Compound  Symmetry  System  Theory  Remark  Result
uncovered (0001) face of ruthenium  -  band of the Si-H stretch of SiH bonded to three Ru (one mode per cell) at the reacting site after the step SiH3* → SiH2* + H* (earlier: SiH4 dissociates at its bond to H), computational cell 1.0 nm² in area  DFT (PBEsol)  not checked against measurements; other bonds also changed, which the equation doesn't show; the product may have lower forms  infrared intensity (per cell, field normal to the surface) 32 km/mol
interstitial H in amorphous In-Sn-Zn oxide (In:Sn:Zn = 1:1:1)  -  150-atom sample no. 3  r2SCAN + transition-state theory  a learned potential made the glass; the activation energy is too high, to judge by measurements on In-Ga-Zn oxides  log10 of the defect's diffusivity in cm²/s (at 300 °C, Fermi level at the conduction band minimum, with trapping at charge -1) -11.5
Sn at the Ir/TiN coincidence phase boundary with (111) planes facing each other and N-terminated TiN  -  interfacial solute density of one atom per 1.02 nm², 16:13 surface cells in coincidence at 13.9°, TiN side strained by 0.8% and 0.8%  DFT (PBEsol)  not checked against measurements; an idealized interface, with no sites tried inside the TiN  segregation energy from a substitutional site in bulk Ir (negative if bound) (most stable site) -1.56 eV
Au at the coincidence interface of Mo(110) with Ru(0001)  -  one solute atom per 1.05 nm², matched at 15:16 surface cells, rotated by 24.7°, Ru strained by 3% and 0.9%  RPBE  not checked against measurements; an idealized interface, with no sites tried inside the Ru  segregation energy from a substitutional site in bulk Mo (negative if bound) (most stable site) -0.69 eV
reaction Mo(PhMe)2* → Mo(PhMe)* + PhMe* on Mo(110) precovered with 9.1 H per nm²  -  slab area 1.75 × 10⁻¹⁴ cm² per cell  RPBE//rev-vdW-DF2  the path may rise further; any barrier to entering the layer is left out; only an estimate, as no saddle converged  energy of the transition state relative to the gas-phase reactant 1.17 eV
beta-gallium oxide  C2/m  nearest-neighbor Ca_Ga–N_O pair, charge +3, spin 1/2, on the O site with 3 Ga at a mean 1.91 Å and the Ga site with 6 O at a mean 2.00 Å, about C1 symmetry, nucleus: Ga with 4 O at 1.77 to 2.02 Å, 2.6 Å from the atom with the most spin  HSE06 hybrid DFT  the isotropic part lacks core polarization  principal ⁶⁹Ga hyperfine value (smallest in size) 53.6 MHz; principal ⁶⁹Ga hyperfine value (middle in size) 56.4 MHz; principal ⁶⁹Ga hyperfine value (largest in size) 72.0 MHz
o-hafnium oxide  Pca2_1  nearest-neighbor N_O–Ta_Hf pair, most stable geometry for each charge state  HSE06 hybrid DFT  the supercell may bias an open shell's anisotropy; not checked against measurements  change in formation energy at a hydrostatic volume change of -1.5% (charge -1, Fermi level at the valence band top) 32 meV; change in formation energy at a hydrostatic volume change of +1.5% (charge -1, Fermi level at the valence band top) -30 meV; change in formation energy at -2% biaxial strain in the (001) plane (charge -1, Fermi level at the valence band top) -19 meV; change in formation energy at +2% biaxial strain in the (001) plane (charge -1, Fermi level at the valence band top) -51 meV; change in formation energy at -1% strain under uniaxial stress along [100] (charge -1, Fermi level at the valence band top) -30 meV; change in formation energy at +1% strain under uniaxial stress along [100] (charge -1, Fermi level at the valence band top) 26 meV
short-circuited metal-insulator-metal stack (metal: Rh(111), insulator: wurtzite Al0.86Sc0.14N(0001))  -  8 cation layers thick, ordered alloy with minority cations in zigzag chains, fcc Rh strained to match the film, abrupt interfaces, single domain  PBEsol with a finer k-mesh on r2SCAN+rVV10 geometries  the same calculation in r2SCAN+rVV10 missed its lab check; includes any change in the interface's bonding  change in the electron barrier on polarization switching (pointing away from the electrode minus toward it) -0.10 eV